| Formula | Symmetry | System | Method | Remark | Result |
|---|---|---|---|---|---|
| nickel dioxide (NiO₂) | I4₁/amd | - | GAM | - | DOS near E_F (about ±0.2 eV) 0.771 states/eV per atom |
| Fe₅RhPt₂ | I4/mmm | - | MS-PBEl | - | DOS near E_F (about ±0.2 eV) 0.938 states/eV per atom; spin polarization near the Fermi level -40.36 %; maximum local spin moment 2.931 Bohr magnetons |
| L12 SnNi₃ | Pm3̄m | - | OFR2 | - | DOS near E_F (about ±0.2 eV) 0.685 states/eV per atom; average Fermi velocity 1.477 10⁵ m/s |
| Ta₃NbW₂Cu₂ | Pmm2 | - | optB88-vdW | - | DOS near E_F (about ±0.2 eV) 0.859 states/eV per atom |
| YRu | Pm3̄m | uniaxial strain ε = -1.5% along [111] | MN12-SX | - | DOS near E_F (about ±0.2 eV) 0.453 states/eV per atom; average Fermi velocity 9.928 10⁵ m/s |
| SrMgGe₄ | P6/mmm | - | HSE | doubtful | DOS near E_F (about ±0.2 eV) 0.307 states/eV per atom |
| BaVMnP₂ | I4̄m2 | - | HSE | doubtful | DOS near E_F (about ±0.2 eV) 0.165 states/eV per atom; spin polarization near the Fermi level -99.02 %; maximum local spin moment 3.783 Bohr magnetons |
| Hf₃Zr₃GeSi₂ | P6̄2m | (112̄0) biaxial strain, ε = +1.5% | r2SCAN+SOC | - | DOS near E_F (about ±0.2 eV) 0.534 states/eV per atom |
| Hf3Zr3Ta2N2 | Fmmm | on the lattice of Zr3Ti3Ta2N2 | HISS | - | DOS near E_F (about ±0.2 eV) 0.427 states/eV per atom |
| Pd₃Cu₂AgIn₂ | R3m | - | HSE | - | DOS near E_F (about ±0.2 eV) 0.303 states/eV per atom |
| Fe7Sn | I4/mmm | on the lattice of Fe7Ge | r²SCAN | - | DOS near E_F (about ±0.2 eV) 0.583 states/eV per atom; spin polarization near the Fermi level -44.00 %; maximum local spin moment 2.857 Bohr magnetons |
| Ta₂Pb | I4/mmm | - | GGA-PBEsol | - | DOS near E_F (about ±0.2 eV) 0.427 states/eV per atom; average Fermi velocity 5.260 10⁵ m/s; polycrystalline shear modulus in the Voigt-Reuss-Hill approximation 79.55 GPa; Hill Young's modulus E_H 204.4 GPa; stiffness matrix element C11 245.8 GPa; stiffness matrix element C12 140.6 GPa |